## interstitial molecular O$_2$ in amorphous indium gallium oxide (In:Ga = 1:2), adjacent to a void, where the 0 charge state is a spin-triplet O$_2$ molecule with one O coordinated to In at 2.48 Å and the other to no cation
HSE06 (relaxed in HSE06) results
remark: a learned potential made the glass; not checked against measurements, and a related check on crystals missed; one site in one model
effective electron–electron correlation energy U: 0.06 eV